First-principles data

Task: estimate the PBEsol ΔSCF on r²SCAN+rVV10 geometries result for an O atom (bonded to H and C; donating an H bond to O) of intact adsorbed acetic acid on fluorinated ZnO(10-10) (wurtzite) with F at 11.9 per nm² (adsorption density 0.75 nm⁻²) (remark: its lab check passed, but had no case like this; the surface is metastable, as it has a lower form).
Answer: O 1s BE (vs. E_vac of the adsorbate-free surface, one-point calibration to experiment) 539.24 eV and O 1s binding energy shift relative to the substrate peak 2.05 eV

Q: What does r²SCAN ΔSCF on r²SCAN+rVV10 geometries give for an O atom (in C4H13N2O3Si; bonded to O and Si) of the adsorbed product of the step O-SiH(NMe2)2* + O3 → O-Si(NMe2)2(OOOH)* (earlier: SiH(NMe2)3 binds at O-H and loses NMe2 as HNMe2) on (101) face of alpha-cristobalite SiO₂ carrying 4.9 hydroxyls per square nanometre as single silanols (adsorption density 0.61 nm⁻²) (remark: its lab check passed, but had no case like this; the product may have lower forms; less sure, as electrons probably drifted into a level that the hole pulls down)?
A: The O 1s BE (vs. E_vac of the adsorbate-free surface, one-point calibration to experiment) is 538.52 eV, the O 1s binding energy shift relative to the substrate peak is 0.55 eV and the core-hole screening contribution to the O 1s BE shift relative to the substrate signal is -0.60 eV.

Task: estimate the HSE06 ΔSCF on r²SCAN+rVV10 geometries result for a surface O atom (bonded to 2 H and Al; accepting an H bond from O, donating an H bond to O; 0.1 Å above the adsorbate-free surface's top heavy atom) beside reacted HCl (split into Cl (on Al) and H (on O)) on hydroxyl-terminated alpha-Al₂O₃(1-102) with 4.1 terminal and 4.1 bridging OH groups per square nanometer (adsorption density 0.82 nm⁻²) (remark: its lab check passed, but had no case like this; other products may be lower).
Answer: O 1s BE (vs. E_vac of the adsorbate-free surface, one-point calibration to experiment) 538.98 eV and O 1s binding energy shift relative to the substrate peak 3.22 eV

Q: What does HSE06 ΔSCF on r²SCAN+rVV10 geometries give for a surface O atom (bonded to 3 Zr, and to Si of the adsorbate; 0.6 Å below the adsorbate-free surface's top heavy atom) beside intact adsorbed SiH3(NiPr2) on bare monoclinic ZrO2(-111) (coverage 0.75 per nm²) (remark: its lab check passed, but had no case like this)?
A: The O 1s BE (vs. E_vac of the adsorbate-free surface, one-point calibration to experiment) is 535.96 eV and the O 1s binding energy shift relative to the substrate peak is 0.78 eV.

Q: What does r²SCAN ΔSCF on r²SCAN+rVV10 geometries give for a surface O atom (bonded to H and 2 Hf, and to Sn of the adsorbate; 0.3 Å above the adsorbate-free surface's top heavy atom) beside reacted Sn(NMe2)4 (turned into C8H25N4Sn (with H from the slab, on Hf and O)) on OH-terminated m-HfO₂(001) (7.6 bridging OH nm⁻²) (adsorption density 0.95 nm⁻²) (remark: its lab check passed, but had no case like this; other products may be lower)?
A: The O 1s BE (vs. E_vac of the adsorbate-free surface, one-point calibration to experiment) is 536.65 eV, the O 1s binding energy shift relative to the substrate peak is 1.35 eV, the initial-state part of BE(O 1s) − BE(substrate O 1s) is 0.66 eV and the core-hole screening contribution to the O 1s BE shift relative to the substrate signal is 0.69 eV.

Q: What does r²SCAN ΔSCF on r²SCAN+rVV10 geometries give for a surface O atom (bonded to Ti, and to Ti of the adsorbate; 0.1 Å above the adsorbate-free surface's top heavy atom; one of 2 alike) beside the adsorbed product of the step (O)2Ti(NMe2)2* + H2O → (O)2Ti(NMe2)(OH)* + HNMe2 (earlier: Ti(NMe2)4 binds at O-H and loses NMe2 as HNMe2, then the grafted group loses NMe2 as HNMe2 to another O-H) on TiO₂(001) (anatase, hydroxylated, terminal OH at 4.7 nm⁻²) (adsorption density 0.78 nm⁻²) (remark: its lab check passed, but had no case like this; the real surface's full reconstruction is left out; one NMe2 had taken a further hydrogen beforehand, which the equation doesn't show; the product may have lower forms)?
A: The O 1s BE (vs. E_vac of the adsorbate-free surface, one-point calibration to experiment) is 536.25 eV, the O 1s binding energy shift relative to the substrate peak is 0.60 eV, the initial-state part of BE(O 1s) − BE(substrate O 1s) is 0.18 eV and the core-hole screening contribution to the O 1s BE shift relative to the substrate signal is 0.42 eV.

Q: What does r²SCAN ΔSCF on r²SCAN+rVV10 geometries give for an O atom (in CO; bonded to C; one of 2 alike) of the adsorbed product of the step W(CO)5* → W(CO)4* + CO* (earlier: W(CO)6 dissociates at its bond to CO) on adsorbate-free Pt (111) facet (adsorption density 0.94 nm⁻²) (remark: its lab check passed, but had no case like this; the program warned about the relaxation's electronic state; the product may have lower forms)?
A: The O 1s BE (vs. EF, one-point calibration to experiment) is 530.35 eV.

Q: What does r²SCAN ΔSCF on r²SCAN+rVV10 geometries give for a surface O atom (bonded to Ga and In; 1.2 Å below the adsorbate-free surface's top heavy atom) beside the adsorbed product of the step O-H* + O-AlMe(OiPr)* → (O)2Al(OiPr)* + CH4 (earlier: AlMe2(OiPr) monomer binds at O-H and loses Me as CH4) on amorphous InGaZnO₄ surface with OH at an areal density of 6.9 nm⁻² (adsorption density 0.86 nm⁻²) (remark: its lab check passed, but had no case like this; one small patch, and a learned potential made the glass; the surface is metastable, as it has a lower form; the product may have lower forms)?
A: The O 1s BE (vs. E_vac of the adsorbate-free surface, one-point calibration to experiment) is 533.93 eV, the O 1s binding energy shift relative to the substrate peak is -0.61 eV, the initial-state part of BE(O 1s) − BE(substrate O 1s) is -0.84 eV and the core-hole screening contribution to the O 1s BE shift relative to the substrate signal is 0.23 eV.

Q: What does r²SCAN ΔSCF on r²SCAN+rVV10 geometries give for an O atom (in C2H3O2; bonded to C, and to La of the surface; accepting an H bond from O) of the adsorbed product of the step OH* + AcOH → OAc* + H2O on hydroxylated hexagonal La2O3(0001), with 10.0 OH per nm² (coverage 0.83 per nm²) (remark: its lab check passed, but had no case like this; one of several forms of this termination; the surface is metastable, as it has a lower form; the product may have lower forms; a little less sure, as it converged slowly)?
A: The O 1s BE (vs. E_vac of the adsorbate-free surface, one-point calibration to experiment) is 535.71 eV.

Task: estimate the RPBE ΔSCF on r²SCAN+rVV10 geometries result for an O atom (bonded to C and Ti) of intact adsorbed Ti(OMe)4 on adsorbate-free Ir (111) facet (adsorption density 0.98 nm⁻²) (remark: its lab check passed, but had no case like this).
Answer: O 1s BE (vs. EF, one-point calibration to experiment) 530.87 eV

Task: estimate the r²SCAN ΔSCF on r²SCAN+rVV10 geometries result for an O atom (bonded to H and C, and to Si of the surface) of intact adsorbed tBuOH on adsorbate-free (111) surface of CoSi₂ with Si/Co/Si as its top three atomic layers (adsorption density 0.91 nm⁻²) (remark: its lab check passed, but had no case like this).
Answer: O 1s BE (vs. EF, one-point calibration to experiment) 533.44 eV

Q: What does HSE06 ΔSCF on r²SCAN+rVV10 geometries give for an O atom (in C6H14O3V; bonded to V) of the adsorbed product of the step N-H* + VO(OiPr)3 → N-VO(OiPr)2* + iPrOH on β-Si3N4(0001) with 6.0 NH2 and 6.0 NH per nm² (coverage 0.67 per nm²) (remark: its lab check passed, but had no case like this; the product may have lower forms; less sure, as electrons probably drifted into a level that the hole pulls down)?
A: The O 1s BE (vs. E_vac of the adsorbate-free surface, one-point calibration to experiment) is 534.95 eV.

Task: estimate the PBEsol ΔSCF on r²SCAN+rVV10 geometries result for an O atom (bonded to C and Si, and to Ru of the surface; one of 2 alike) of intact adsorbed Si(nPr)(OMe)3 on Ru(0001)-p(2×2)-O (θ = 1/4, hcp sites) (adsorption density 0.57 nm⁻²) (remark: its lab check passed, but had no case like this).
Answer: O 1s BE (vs. EF, one-point calibration to experiment) 532.56 eV

Task: estimate the PBEsol ΔSCF on r²SCAN geometries result for an O atom (bonded to 2 Zr at 1.92 to 2.07 Å and 1 Ti at 2.07 Å; 3.3 Å from the defect's centre; 2.0 Å into the monoclinic ZrO2(010) from the electrode's outer plane) at Cl on O's site (2.3 Å into the monoclinic ZrO2(010) from the electrode's outer plane) in a stack of monoclinic ZrO₂(010) slab contacted on both sides by TiN(001) (remark: atoms' shifts narrowly missed their lab check; one small model of the interface; the stack has a lower, rebuilt form; includes a wider rearrangement of the stack; the stack's own moments are left out; the oxide's binding energies are probably too high).
Answer: Fermi-level-referenced O 1s binding energy (calibrated with one measured line) 531.05 eV

Q: What does HSE06 ΔSCF on r²SCAN+rVV10 geometries give for a surface O atom (bonded to Ga, and to Hf of the adsorbate; accepting an H bond from N; 0.1 Å below the adsorbate-free surface's top heavy atom) beside reacted Hf(NMe2)4 (split into C6H18HfN3 (on O) and C2H7N (with H from the slab, with no bond to the surface)) on GaN(10-10), with one OH on each top Ga and one H on each top N (coverage 1.01 per nm²) (remark: its lab check passed, but had no case like this; other products may be lower)?
A: The O 1s BE (vs. E_vac of the adsorbate-free surface, one-point calibration to experiment) is 534.13 eV.

Task: estimate the r²SCAN ΔSCF on r²SCAN+rVV10 geometries result for a surface O atom (bonded to Si, and to Si of the adsorbate; level with the adsorbate-free surface's top heavy atom) beside the adsorbed product of the step O-H* + Si2Cl6 → O-Si(SiCl3)Cl2* + HCl (SiCl3 = trichlorosilyl) on (OH + H)/Si₀.₅Ge₀.₅(100) (Si–OH and Ge–H on each dimer, alternate sides of the row) (adsorption density 0.82 nm⁻²) (remark: its lab check passed, but had no case like this; one random arrangement of the alloy; the product may have lower forms).
Answer: O 1s BE (vs. E_vac of the adsorbate-free surface, one-point calibration to experiment) 536.46 eV

Q: What does PBEsol ΔSCF on r²SCAN+rVV10 geometries give for an O atom (in CO; bonded to C; one of 2 alike) of the adsorbed product of the step Co(C5H5)(CO)* → Co(C5H5)* + CO* (earlier: CoCp(CO)2 dissociates at its bond to CO) on bare Co(0001) (coverage 1.19 per nm²) (remark: its lab check passed, but had no case like this; the product may have lower forms)?
A: The O 1s BE (vs. EF, one-point calibration to experiment) is 532.04 eV.

Q: What does PBEsol ΔSCF on r²SCAN+rVV10 geometries give for an O atom (in CH3O3S; bonded to S; accepting an H bond from O; one of 2 alike) of the adsorbed product of the step OH* + MeSO3H → O3SMe* + H2O on hydroxylated β-Ga₂O₃(010) surface with 5.8 terminal and 5.8 bridging OH groups per nm² (adsorption density 0.73 nm⁻²) (remark: its lab check passed, but had no case like this; the product may have lower forms)?
A: The O 1s BE (vs. E_vac of the adsorbate-free surface, one-point calibration to experiment) is 536.93 eV and the O 1s binding energy shift relative to the substrate peak is 1.16 eV.

Task: estimate the PBEsol ΔSCF on r²SCAN+rVV10 geometries result for a surface O atom (bonded to H and Ta, and to Hf of the adsorbate; level with the adsorbate-free surface's top heavy atom) beside reacted Hf(NMe2)4 (turned into C8H26HfN4 (with H2 from the slab, on O)) on amorphous Ta2O5 with 4.7 OH per nm² (coverage 0.79 per nm²) (remark: its lab check passed, but had no case like this; one small patch, and a learned potential made the glass; the surface is metastable, as it has a lower form; other products may be lower).
Answer: O 1s BE (vs. E_vac of the adsorbate-free surface, one-point calibration to experiment) 536.91 eV and O 1s binding energy shift relative to the substrate peak 1.57 eV

Task: estimate the r²SCAN ΔSCF result for an O atom (bonded to 2 Ta at 1.90 to 2.05 Å with an angle of 130°; 1.8 Å from the defect's centre; 3.2 Å into the amorphous Ta2O5 from the electrode's outer plane) at an O vacancy (1.9 Å into the amorphous Ta2O5 from the electrode's outer plane) in a stack of amorphous Ta2O5 between TiN(001) electrodes with 5.2 more O per nm² (remark: atoms' shifts narrowly missed their lab check; one small model of the interface; a lower structure may be missing; the oxide's binding energies are probably too high).
Answer: Fermi-level-referenced O 1s binding energy (calibrated with one measured line) 530.16 eV